Simulation summary

| crystal | space group | system | functional | result |
|---|---|---|---|---|
| monoclinic Cs2YBiS4 | P2/m | - | HSE06 | calculated minimum direct band gap 3.000 eV |
| rhombohedral CdHg2S2Se | R3m | -2.25% biaxial strain in the (0001) plane | HSE06 | calculated minimum direct band gap 0.628 eV; E(ε) − E(0) 8.373 meV/atom; mean in-plane normal stress in the tension-positive convention -2.223 GPa |
| rhombohedral In6AlAs6P | R3m | -3% biaxial strain in the (0001) plane, other dimensions held | HSE06 | calculated minimum direct band gap 0.979 eV; E(ε) − E(0) 25.78 meV/atom; mean in-plane normal stress in the tension-positive convention -5.361 GPa |
| orthorhombic Y2Ga4ScAlN8 | Amm2 | - | LDA | calculated minimum direct band gap 1.896 eV |
| trigonal sulphur | P3221 | - | LDA | calculated minimum direct band gap 2.150 eV |
| tetragonal Al3B2Sb5 | I-4m2 | -4.5% biaxial strain in the (001) plane | sX-LDA | calculated minimum direct band gap 0.530 eV |
| rhombohedral La2ZnPtO6 | R-3 | - | GW (G0W0 from PBE) | calculated minimum direct band gap 3.180 eV |
| orthorhombic Li2GaAlO4 | Pmn21 | - | LDA | calculated minimum direct band gap 3.779 eV |